DFT results

Q: What does HSE06 give for the Be–Ge complex (Be_Al–Ge_Al) in AlN (aluminum nitride) (charge -1, spin 1/2, about Cs symmetry, nucleus: Al with 4 N at 1.86 to 1.90 Å, 3.16 Å from the atom with the most spin, mean of 2 alike) (remark: this charge is never the stable one)?
A: The ²⁷Al nuclear quadrupole coupling constant (NQCC) is 1.83 MHz, the η is 0.52, the spin density integrated over the atom's Voronoi cell is 0.011 electrons, the site-projected net spin of s character (PAW sphere) is 0.001 electrons, the spin-up minus spin-down p occupation in the atom's PAW sphere is 0.002 electrons and the d contribution to the site's PAW-sphere spin magnetisation is 0.002 electrons.